First-principles data

Calculations on the NiTiHfSi2(100) surface [I-4m2] (7.6 Å film) with PBEsol yield a calculated energy band gap of 0.00 eV.

With HISS, we obtain for a Ga-for-Si substitution (Ga_{Si}) in CuYSi [P4/nmm] (1 in 8) a N(E) within ~0.4 eV of EF of 0.235 states/eV per atom.